Computed values

DD-PBE0 on HSE06 geometries gives a substitutional cadmium impurity at the aluminum site in AlN (charge 0, spin 1/2, about C3v symmetry, nucleus: Al with 4 N at 1.89 to 1.92 Å, 7.14 Å from the atom with the most spin) (remark: the isotropic part lacks core polarization) an isotropic component of the aluminum-27 hyperfine interaction of 1.82 MHz and a ²⁷Al dipolar hyperfine coupling b (A_∥ = a_iso + 2b) of 0.47 MHz.